Simulation summary

crystal	space group	system	functional	remark	result
ZnBe2Te3	Cc	(101) surface	r²SCAN	-	surface energy 0.39 J/m2
triclinic rubidium niobate	-	-	HSE	-	calculated band gap 5.07 eV
Nb4N5(001) surface	I4/m	-	the study of adsorption in HSE06 (starting from r2SCAN's structures)	-	adsorption energy of H by HSE06 -0.13 eV
Cu2CdSiS4(001) surface	I-42m	-	r²SCAN	may be polar	surface energy 1.31 J/m2